crystal & system & method & remark & log10 of the first-order rate constant for reaction of the adsorbed species, in s⁻¹, at 250 °C \\
\hline
amorphous HfO$_{2}$ film surface with an areal OH density of 6.7/nm² & reaction HfCl4 → HfCl3* + Cl* at a full inhibitor layer of 1,2-ethanedithiol (bound by ethanedithiol + OH* → C2H5S2* + H2O; 3.3 per nm²), supercell area 1.19 nm², p$_{gas}$ = 10 Pa & transition-state theory on ωB97M-V//r²SCAN+rVV10 & not checked against measurements; one patch of a glass that a learned potential made; with estimated vibrations & 3.3 \\
α-cristobalite SiO2(101) with 4.9 NH2 per nm² & reaction N-H* + Hf(MeCp)2Me(OMe) → N-Hf(MeCp)2(OMe)* + CH4 (Hf(MeCp)2Me(OMe) = methoxo(methyl)bis(methylcyclopentadienyl)hafnium), 1.63 nm² cell, gas at 10 Pa & transition-state theory on rev-vdW-DF2//r²SCAN+rVV10 & this method missed its lab check on sticking probabilities; the slab has a lower form; the surface is metastable, as it has a lower form; with estimated vibrations & -1.9 \\